Simulation summary

Crystal & Case & Method & Density of states within about 0.2 eV of the Fermi level [states/eV per atom] \\
\hline
HfVGe & film, in (001) orientation,, about 7 Å thick (on the ordered crystal's own axes), with As for the outermost Ge & MS2 & 0.587 \\